Relaxed structures from a DFT study of a Si dangling bond (backed by one Ge, one O and one Si) near the interface of SiO2 on Si0.5Ge0.5(001) strained to Si

They can include metastable forms and reference structures, such as a clean host or a free molecule. Learned potentials proposed many of the starting structures, and made any amorphous part.

A reaction's end (Ge44H6O69Si89, charge -1, net moment 1 μB), relaxed in HSE06:
208
Lattice="10.8886 0 0 0 10.8886 0 0.5626 0.159 30.5215" pbc="T T T"
O 2.874 8.151 0.145
O 8.379 2.667 0.271
Si 1.704 7.081 0.612
Si 1.332 1.224 0.727
Si 4.408 4.155 0.65
Si 3.94 9.309 0.653
Si 7.287 1.542 0.785
Si 7.516 7.349 0.795
Si 9.148 9.105 0.766
Si 9.446 3.776 0.87
Si 2.811 5.397 1.888
Si 8.316 5.489 2.021
Ge 0.144 8.228 1.981
Ge 5.628 8.225 1.964
Si 2.809 10.857 2.025
Ge 5.72 2.796 2.067
Si 8.281 10.814 2.131
Ge 0.114 2.621 2.188
Ge 4.209 6.764 3.329
Ge 4.214 1.382 3.373
Si 1.545 4.076 3.403
Ge 9.716 6.789 3.447
Si 7.026 4.157 3.49
Si 1.494 9.541 3.454
Si 6.886 9.55 3.499
Ge 9.619 1.26 3.576
Si 2.89 2.764 4.796
Ge 5.561 5.427 4.848
Si 2.88 8.171 4.756
Si 8.308 8.193 4.798
Si 8.323 2.767 4.862
Ge 0.178 5.383 4.859
Ge 0.146 10.799 4.944
Ge 5.533 10.89 4.881
Ge 1.556 1.379 6.235
Si 4.192 4.077 6.246
Ge 1.578 6.805 6.224
Ge 6.986 6.822 6.234
Si 4.153 9.502 6.229
Ge 6.971 1.389 6.255
Si 9.664 4.059 6.267
Si 9.605 9.476 6.282
Si 2.871 5.408 7.646
Si 8.302 5.394 7.618
Ge 0.149 8.164 7.638
Ge 5.578 8.212 7.636
Si 2.841 10.84 7.629
Si 8.287 10.854 7.643
Ge 0.159 2.74 7.668
Ge 5.586 2.771 7.656
Ge 4.18 1.352 9.013
Ge 9.645 6.761 9.029
Si 1.515 9.519 9.043
Ge 9.628 1.344 9.064
Si 1.553 4.074 9.056
Si 6.992 4.087 9.056
Ge 4.2 6.804 9.061
Si 6.954 9.543 9.055
Si 2.889 2.742 10.44
Ge 11.035 5.376 10.448
Si 2.853 8.208 10.445
Si 8.301 8.168 10.386
Ge 5.554 10.882 10.441
Si 8.304 2.753 10.466
Ge 5.607 5.407 10.462
Ge 11.024 10.83 10.467
Ge 1.566 1.346 11.841
Ge 1.546 6.773 11.841
Si 9.595 9.472 11.811
Si 4.161 9.569 11.845
Ge 6.919 1.396 11.871
Si 4.223 4.064 11.857
Si 9.659 4.062 11.873
Ge 7.011 6.808 11.858
Ge 11.071 2.725 13.241
Si 2.915 5.401 13.239
Ge 10.96 8.116 13.201
Ge 5.583 8.244 13.18
Si 8.222 10.79 13.163
Si 8.339 5.407 13.271
Si 2.864 10.878 13.312
Ge 5.558 2.79 13.364
Ge 9.61 1.242 14.484
Si 1.594 4.068 14.631
Ge 4.266 6.847 14.609
Si 1.461 9.441 14.55
Si 7.019 4.145 14.728
Ge 9.635 6.775 14.745
Si 6.91 9.533 14.657
Ge 4.165 1.389 14.814
Si 10.93 10.711 15.848
Si 8.373 2.651 15.936
Si 2.804 8.163 15.957
Ge 11.132 5.38 16.061
Ge 5.817 5.708 16.104
Si 8.251 8.225 16.064
Si 3.013 2.992 16.201
Ge 5.617 10.881 16.164
O 1.066 0.855 16.601
Si 10.075 3.606 17.209
Si 4.228 4.596 17.335
Si 9.425 9.741 17.338
Si 7.321 1.162 17.397
Si 1.831 6.568 17.372
Si 3.983 9.592 17.352
Si 0.795 2.004 17.704
O 2.287 2.651 17.689
Ge 6.941 7.173 17.769
O 3.069 5.628 17.897
O 8.414 10.925 17.895
H 3.072 10.54 18.05
O 5.021 3.967 18.614
H 9.64 4.008 18.558
O 6.821 2.012 18.702
O 1.106 7.192 18.692
O 9.992 8.944 18.661
Si 5.341 8.549 18.888
O 11.216 1.252 19.059
Si 6.327 3.4 19.364
O 7.549 4.473 19.426
Si 10.639 7.664 19.418
O 9.6 6.411 19.474
Si 8.018 6.024 19.649
O 5.936 9.842 19.735
O 4.768 7.531 20.053
Si 10.93 1.257 20.638
O 5.848 3.1 20.864
O 11.058 8.152 20.903
O 9.343 1.196 21.011
O 0.675 2.614 21.207
O 7.759 6.319 21.243
Si 5.649 10.408 21.225
O 0.707 10.79 21.241
O 4.656 0.787 21.292
O 3.266 2.969 21.525
Si 4.726 2.343 21.731
Si 4.586 7.676 21.656
O 7.05 10.896 21.838
O 1.609 4.971 21.93
Si 10.941 9.444 21.861
O 3.065 7.269 22.017
Si 8.604 0.253 22.112
Si 1.798 3.353 22.087
O 4.946 9.206 22.064
O 9.361 9.714 22.113
O 5.553 6.694 22.489
Si 7.044 6.116 22.684
Si 2.347 6.083 22.842
O 6.997 4.56 23.147
O 5.23 2.529 23.259
O 0.785 9.165 23.263
O 8.747 0.938 23.559
O 1.549 2.83 23.591
O 3.485 5.257 23.64
O 1.35 6.709 23.939
O 7.754 6.956 23.874
Si 6.217 3.499 24.099
H 1.987 3.25 24.335
Si 0.681 8.085 24.452
O 10.043 7.772 24.787
O 7.225 2.56 24.936
Si 8.109 1.209 25.007
O 5.346 4.343 25.169
Si 3.937 5.117 25.172
Si 8.608 7.229 25.221
O 7.206 10.814 25.45
O 2.758 4.218 25.834
O 4.078 6.57 25.841
O 1.399 8.66 25.758
O 9.345 1.459 26.014
O 8.761 5.832 26.037
O 7.962 8.375 26.173
O 5.452 8.835 26.227
Si 6.893 9.564 26.442
H 2.855 10.622 26.396
O 0.79 2.682 26.679
Si 4.563 7.665 26.931
Si 2.162 9.45 26.942
Si 10.181 2.238 27.15
Si 2.06 3.567 27.139
O 9.391 3.62 27.487
Si 9.005 5.199 27.509
O 3.26 8.399 27.549
O 3.162 2.632 27.85
O 5.332 4.164 27.932
O 6.92 10.181 27.942
O 5.431 6.843 28.031
O 1.092 9.949 28.048
O 1.642 4.767 28.116
O 10.222 6.035 28.204
O 5.406 1.464 28.281
O 7.633 5.372 28.335
O 10.361 1.175 28.361
Si 4.606 2.841 28.543
Si 6.051 5.46 28.614
Si 6.176 0.24 29.028
Si 0.605 5.532 29.087
Si 11.034 10.763 29.079
O 9.932 9.751 29.705
O 1.432 6.716 29.804
O 5.115 10.222 29.847
H 7.779 7.267 29.888
O 7.264 0.925 29.991
O 4.444 3.161 30.117
O 10.909 4.479 30.144
O 5.78 5.393 30.211
H 2.504 2.278 30.269
O 0.983 0.346 30.365

A reaction's end (Ge44H6O69Si89, charge -1, net moment 1 μB), relaxed in HSE06:
208
Lattice="10.8886 0 0 0 10.8886 0 0.5626 0.159 30.5215" pbc="T T T"
O 2.902 8.071 0.108
Si 1.507 1.361 0.314
O 8.404 2.634 0.31
Si 4.121 9.057 0.531
Si 1.698 7.042 0.625
Si 4.387 4.165 0.653
Si 7.293 1.524 0.802
Si 7.611 7.279 0.797
Si 9.168 9.098 0.762
Si 9.52 3.705 0.901
H 3.495 10.063 1.517
Si 2.804 5.383 1.92
Si 8.387 5.434 2.044
Ge 5.728 8.108 1.99
Ge 0.168 8.25 1.982
Ge 0.278 2.523 2.12
Ge 5.715 2.805 2.056
Si 8.299 10.803 2.138
Si 2.449 0.352 2.199
Ge 4.199 6.754 3.349
Ge 4.19 1.453 3.415
Si 1.527 4.067 3.422
Ge 9.665 1.282 3.536
Si 7.026 4.156 3.491
Ge 9.731 6.808 3.455
Si 1.466 9.564 3.498
Si 6.887 9.56 3.496
Si 8.338 2.763 4.84
Si 2.888 8.195 4.763
Si 8.303 8.202 4.803
Si 2.886 2.816 4.854
Ge 0.177 5.395 4.87
Ge 5.564 5.425 4.863
Ge 5.513 10.897 4.868
Ge 0.106 10.812 4.979
Ge 1.548 1.387 6.247
Ge 6.976 1.391 6.235
Ge 1.585 6.816 6.227
Ge 6.986 6.829 6.24
Si 4.155 9.516 6.243
Si 4.199 4.104 6.292
Si 9.657 4.063 6.265
Si 9.584 9.478 6.309
Si 8.301 5.398 7.623
Ge 0.151 8.169 7.643
Ge 5.58 8.221 7.642
Si 2.837 10.852 7.639
Ge 0.153 2.751 7.675
Ge 5.601 2.77 7.659
Si 2.871 5.436 7.672
Si 8.269 10.865 7.655
Ge 4.185 1.359 9.018
Ge 9.648 6.763 9.033
Ge 9.623 1.353 9.069
Si 1.551 4.082 9.063
Si 6.995 4.091 9.064
Ge 4.204 6.824 9.079
Si 1.513 9.525 9.051
Si 6.947 9.55 9.068
Si 2.89 2.748 10.443
Si 8.302 8.171 10.39
Si 8.304 2.759 10.477
Ge 5.607 5.412 10.468
Ge 11.034 5.381 10.457
Si 2.85 8.22 10.459
Ge 11.021 10.838 10.472
Ge 5.548 10.888 10.454
Ge 1.566 1.352 11.845
Ge 1.544 6.779 11.848
Si 9.594 9.477 11.814
Ge 6.916 1.403 11.879
Si 4.221 4.07 11.862
Si 9.659 4.068 11.883
Ge 7.012 6.813 11.863
Si 4.159 9.578 11.86
Ge 11.072 2.729 13.248
Si 2.913 5.407 13.245
Ge 10.957 8.12 13.204
Ge 5.582 8.247 13.186
Si 8.22 10.795 13.167
Si 8.338 5.412 13.279
Si 2.859 10.887 13.322
Ge 5.556 2.796 13.37
Ge 9.608 1.245 14.487
Si 1.594 4.073 14.637
Ge 4.265 6.851 14.614
Si 1.457 9.444 14.553
Si 7.018 4.149 14.733
Si 6.91 9.537 14.661
Ge 4.164 1.396 14.821
Ge 9.635 6.78 14.75
Si 8.372 2.655 15.941
Si 10.929 10.717 15.85
Si 2.801 8.166 15.958
Ge 11.131 5.385 16.066
Ge 5.816 5.713 16.108
Si 8.253 8.232 16.067
Si 3.013 2.998 16.207
Ge 5.616 10.884 16.166
O 1.07 0.866 16.59
Si 10.075 3.609 17.213
Si 4.227 4.603 17.34
Si 9.425 9.749 17.343
Si 7.318 1.166 17.399
Si 1.829 6.573 17.376
Si 3.98 9.594 17.35
Si 0.796 2.007 17.701
O 2.287 2.655 17.694
Ge 6.943 7.177 17.77
O 3.067 5.635 17.901
O 8.411 10.929 17.898
H 3.071 10.542 18.052
O 5.019 3.974 18.619
H 9.643 4.008 18.564
O 6.815 2.016 18.702
O 1.103 7.198 18.695
O 9.989 8.948 18.665
Si 5.34 8.55 18.884
O 11.214 1.239 19.046
Si 6.324 3.404 19.366
O 7.548 4.475 19.424
Si 10.635 7.668 19.421
O 9.596 6.414 19.476
Si 8.015 6.026 19.652
O 5.932 9.847 19.727
O 4.771 7.532 20.049
Si 10.924 1.257 20.625
O 5.847 3.102 20.865
O 11.051 8.156 20.906
O 9.335 1.198 20.99
O 0.667 2.619 21.183
O 7.752 6.317 21.245
Si 5.641 10.413 21.216
O 0.7 10.795 21.239
O 4.646 0.791 21.279
O 3.258 2.97 21.504
Si 4.716 2.345 21.722
Si 4.582 7.681 21.651
O 7.041 10.904 21.827
O 1.609 4.976 21.895
Si 10.931 9.451 21.86
O 3.059 7.277 22.003
Si 8.595 0.263 22.097
Si 1.789 3.358 22.063
O 4.939 9.213 22.056
O 9.351 9.723 22.108
O 5.547 6.704 22.49
Si 7.035 6.117 22.686
Si 2.338 6.084 22.817
O 6.977 4.561 23.148
O 5.207 2.532 23.253
O 0.771 9.171 23.263
O 8.735 0.962 23.536
O 1.535 2.843 23.568
O 3.473 5.263 23.623
O 1.326 6.701 23.904
O 7.751 6.952 23.875
Si 6.193 3.5 24.097
H 1.962 3.271 24.315
Si 0.674 8.075 24.439
O 10.039 7.768 24.791
O 7.199 2.558 24.932
Si 8.095 1.214 24.987
O 5.319 4.342 25.167
Si 3.914 5.123 25.159
Si 8.604 7.224 25.222
O 7.198 10.807 25.413
O 1.42 8.629 25.736
O 2.724 4.236 25.816
O 4.068 6.577 25.826
O 9.328 1.463 25.993
O 8.751 5.831 26.043
O 7.958 8.376 26.167
O 5.449 8.838 26.233
Si 6.892 9.569 26.421
H 2.837 10.616 26.388
O 0.767 2.687 26.668
Si 4.554 7.663 26.923
Si 2.149 9.438 26.928
Si 10.161 2.232 27.138
Si 2.039 3.57 27.124
O 9.367 3.609 27.485
Si 8.99 5.19 27.514
O 3.256 8.4 27.549
O 3.151 2.631 27.808
O 5.321 4.142 27.947
O 6.939 10.216 27.91
O 5.413 6.832 28.025
O 1.052 9.918 28.01
O 1.632 4.77 28.107
O 10.206 6.021 28.215
O 10.334 1.153 28.334
O 5.365 1.452 28.332
O 7.614 5.366 28.335
Si 4.561 2.836 28.563
Si 6.032 5.448 28.613
Si 6.19 0.238 29.019
Si 0.59 5.509 29.092
Si 11.022 10.75 29.059
O 9.92 9.741 29.7
O 1.412 6.688 29.828
O 5.165 10.141 29.813
H 7.81 7.223 29.9
O 7.26 0.913 30.004
O 4.375 3.198 30.124
O 10.896 4.45 30.137
O 5.757 5.405 30.212
O 0.988 0.338 30.325
